| Compound | System | Theory | Remark | Energy of the transition state less that on the clean surface, both relative to the gas [eV] |
|---|---|---|---|---|
| the reaction AlH3(N(CH3)3)* → AlH3* + N(CH3)3* on Ir(111) precovered with 3.1 acac per nm² | 1.61 nm² cell, acac: acetylacetonate | r²SCAN+rVV10//rev-vdW-DF2 | the same calculation in rev-vdW-DF2 missed its lab check on clean surfaces' barriers; the layer has a lower arrangement that the search missed; the barrier may be far too high, as the path may not begin at the reactant's lowest pose; the layer rearranges into a higher form than its reference, and a lower one may exist; the search may have missed a lower arrangement of the layer; only an estimate, as no saddle converged; the clean surface's cell may differ in width; the clean surface's value is doubtful | 0.93 |
| decomposition of Ni(PF$_{3}$)$_{4}$* to Ni(PF$_{3}$)$_{3}$* + PF$_{3}$* on Cl-covered Ni/Si-terminated NiSi(111) at 5.2 Cl/nm² | surface cell area 1.54 nm² | r²SCAN+rVV10//rev-vdW-DF2 | the same calculation in rev-vdW-DF2 missed its lab check on clean surfaces' barriers; the barrier may be too high, as the path starts above the reactants' lowest state; the layer rearranges into a higher form than its reference, and a lower one may exist; the search may have missed a lower arrangement of the layer; the clean surface was searched harder than the layer | 0.99 |
| HCOOH* → COOH* + H* on Ru(10-15) precovered with 2.2 tmm nm⁻² | 1.35 nm² cell, tmm: trimethylenemethane | rev-vdW-DF2 | this method missed its lab check on clean surfaces' barriers; the layer has a lower arrangement that the search missed; the barrier may be too high, as the path starts above the reactants' lowest state; counts from the reactant's rearranged layer; the top may be too high, as its layer is in a higher form than the reactant's; the search may have missed a lower arrangement of the layer; the clean surface's value is doubtful | 0.41 |
| reaction Al(CH3CH(CH2)CH3)3* → Al(CH3CH(CH2)CH3)2* + CH3CH(CH2)CH3* on Al-terminated RuAl(100) precovered with 1.9 (EtCp) per nm² | surface cell area 1.61 nm² | r²SCAN+rVV10//rev-vdW-DF2 | the same calculation in rev-vdW-DF2 missed its lab check on clean surfaces' barriers; counts from the reactant's rearranged layer; the top may be too high, as its layer is in a higher form than the reactant's; the search may have missed a lower arrangement of the layer; the clean surface was searched harder than the layer; it binds differently on the clean surface | 0.95 |
| reaction Ni(CH2CHCH2)(Cp)* → Ni(CH2CHCH)(Cp)* + H* on Si-terminated NiSi2(111) precovered with 2.6 N(CH3)2 per nm² | surface cell area 1.15 nm² | rev-vdW-DF2 | this method missed its lab check on clean surfaces' barriers; it binds differently on the clean surface | 0.55 |
| the reaction Cu(acac)2* + H* → Cu(acac)* + Hacac* on Al-terminated θ-CuAl2(001) precovered with 16.4 H per nm² | 1.83 nm² cell, Hacac: acetylacetone (enol), acac: acetylacetonate | rev-vdW-DF2 | this method missed its lab check on clean surfaces' barriers; the surface itself rearranges; the layer rearranges into a higher form than its reference, and a lower one may exist; may include a further rebuilding of the surface; the clean surface was searched harder than the layer; only an estimate, as no saddle converged; it binds differently on the clean surface; the clean surface's cell may differ in width; further bonds break past the saddle | 0.14 |
| the reaction Co(EtCp)2* → Co(cyclo[C(CHCH3)CHCHCHCH])(EtCp)* + H* on Si-terminated CoSi2(111) precovered with 16.1 Si per nm² | 1.49 nm² cell | r²SCAN+rVV10//rev-vdW-DF2 | the same calculation in rev-vdW-DF2 missed its lab check on clean surfaces' barriers; it binds differently on the clean surface | 0.05 |
| reaction Co(tmeda)Cl2* → Co(CH3N(CH2)CH2CH2N(CH3)CH3)Cl2* + H* on Co/Si-terminated CoSi(100) precovered with 3.8 I per nm² | 1.56 nm² cell, tmeda: tetramethylethylenediamine | r²SCAN+rVV10//rev-vdW-DF2 | the same calculation in rev-vdW-DF2 missed its lab check on clean surfaces' barriers; the search may have missed a lower arrangement of the layer; the clean surface was searched harder than the layer; the slab's lower magnetic state isn't used; may be off by tenths of an eV, from the treatment of spin; it binds differently on the clean surface | 1.26 |
| reaction Rh(MeCp)(chd)* + O* → Rh(cyclo[C(CH2)CHCHCHCH])(chd)* + OH* on Rh(111) precovered with 7.6 O per nm² | 1.57 nm² cell, chd: 1,3-cyclohexadiene | r²SCAN+rVV10//rev-vdW-DF2 | the same calculation in rev-vdW-DF2 missed its lab check on clean surfaces' barriers; the layer has a lower arrangement that the search missed; the layer rearranges into a higher form than its reference, and a lower one may exist; the search may have missed a lower arrangement of the layer; the slab's lower magnetic state isn't used; it binds differently on the clean surface; the clean surface's cell may differ in width | 1.18 |
| the reaction SiH3N(CH3)2* → N(CH3)2* + SiH3* on Si-terminated TaSi2(10-12) precovered with 6.5 I per nm² | 1.53 nm² cell | rev-vdW-DF2 | this method missed its lab check on clean surfaces' barriers; the surface itself rearranges; the layer rearranges into a higher form than its reference, and a lower one may exist; the search may have missed a lower arrangement of the layer; it binds differently on the clean surface | 3.77 |
| splitting of surface-bound AlH(CH$_{3}$)$_{2}$ into adsorbed Al(CH$_{3}$)$_{2}$ and one hydrogen adatom on the aluminum-terminated (110) face of Al$_{3}$Ti precovered with 8.6 bromine atoms per square nanometer | surface cell area 1.4 nm² | r²SCAN+rVV10//rev-vdW-DF2 | the same calculation in rev-vdW-DF2 missed its lab check on clean surfaces' barriers; the layer has a lower arrangement that the search missed; the surface itself rearranges; counts from the reactant's rearranged layer; may include a further rebuilding of the surface; a lower path, on which other bonds change too, may exist; it binds differently on the clean surface | 0.70 |
| the reaction SiH2Cl2* → SiHCl2* + H* on Si-terminated tetragonal WSi2(112) precovered with 4.0 N(CH3)2 per nm² | 1.24 nm² cell | RPBE//rev-vdW-DF2 | the barrier may be too high, as the path starts above the reactants' lowest state; it binds differently on the clean surface | 1.64 |
| dissociation of adsorbed Si$_{2}$Cl$_{6}$ into adsorbed SiCl$_{2}$SiCl$_{3}$ and adsorbed Cl on Ni-terminated δ-Ni$_{2}$Si(100), axes ordered b < a < c, at a CO precoverage of 3.8 nm⁻² | surface cell area 1.05 nm² | RPBE//rev-vdW-DF2 | the layer rearranges into a higher form than its reference, and a lower one may exist; DFT didn't follow the whole path; it binds differently on the clean surface; the clean surface's value is doubtful | 0.93 |
| reaction SiH3Cl* → SiH3* + Cl* on Si-terminated MnP-type RhSi(011) (axes b < a < c) precovered with 8.8 Cl per nm² | surface cell area 1.58 nm² | r²SCAN+rVV10//rev-vdW-DF2 | the same calculation in rev-vdW-DF2 missed its lab check on clean surfaces' barriers; it binds differently on the clean surface; the clean surface's value is doubtful | 2.03 |
| surface reaction TaF$_{5}$* → TaF$_{4}$* + F* on aluminum-terminated Al$_{3}$Ta(110) precovered with 3.6 CH$_{3}$CH(CH$_{2}$)CH$_{3}$/nm² | surface cell area 1.4 nm² | rev-vdW-DF2 | this method missed its lab check on clean surfaces' barriers; the layer rearranges into a higher form than its reference, and a lower one may exist | 1.03 |
| HCl(ads) → Cl(ads) + H(ads) on PtSi(011) (Si termination, axes b < a < c) with 7.6 Pt nm⁻² preadsorbed | surface cell area 1.58 nm² | rev-vdW-DF2 | this method missed its lab check on clean surfaces' barriers; the layer has a lower arrangement that the search missed; the saddle has no imaginary mode on a rigid slab; it binds differently on the clean surface | -0.20 |
| transfer of one chlorine atom from Al(CH$_{3}$)$_{2}$Cl* to the surface, leaving Al(CH$_{3}$)$_{2}$*, on IrAl(110) (Al/Ir-terminated, 7.8 preadsorbed CH$_{3}$/nm²) | surface cell area 1.02 nm² | r²SCAN+rVV10//rev-vdW-DF2 | the same calculation in rev-vdW-DF2 missed its lab check on clean surfaces' barriers; the surface itself rearranges; the layer rearranges into a higher form than its reference, and a lower one may exist; it binds differently on the clean surface; the clean surface's value is doubtful | 3.37 |
| *SiH$_{3}$CH$_{3}$ decomposition to *CH$_{3}$ + *SiH$_{3}$ over the Si-terminated (10-12) facet of NbSi$_{2}$ already covered by 5.2 I adatoms per nm² | surface cell area 1.53 nm² | RPBE//rev-vdW-DF2 | the surface itself rearranges; the layer rearranges into a higher form than its reference, and a lower one may exist; a lower path, on which other bonds change too, may exist; the clean surface was searched harder than the layer; it binds differently on the clean surface | 1.32 |
| elementary step CH$_{3}$CH$_{2}$I(ads) → C$_{2}$H$_{5}$(ads) + I(ads) on Mo(110) at a toluene precoverage of 1.1 nm⁻² | surface cell area 1.75 nm² | optB88-vdW//rev-vdW-DF2 | the same calculation in rev-vdW-DF2 missed its lab check on clean surfaces' barriers; the clean surface's cell may differ in width; further bonds break past the saddle | -0.06 |
| AlH(CH$_{3}$)$_{2}$* → AlH(CH$_{3}$)* + CH$_{3}$* on the (110) face of RhAl, Al/Rh-terminated, with 7.9 CH$_{3}$ nm⁻² preadsorbed | surface cell area 1.01 nm² | RPBE//rev-vdW-DF2 | the surface itself rearranges; the layer rearranges into a higher form than its reference, and a lower one may exist; it binds differently on the clean surface; the clean surface's value is doubtful | 3.79 |
| the reaction ScCp3* → Sc(cyclo[CCHCHCHCH])Cp2* + H* on Al/Sc-terminated Al3Sc(111) precovered with 3.4 C2H5 per nm² | 2.03 nm² cell | optB88-vdW//rev-vdW-DF2 | the same calculation in rev-vdW-DF2 missed its lab check on clean surfaces' barriers; the surface itself rearranges; the layer rearranges into a higher form than its reference, and a lower one may exist | 0.37 |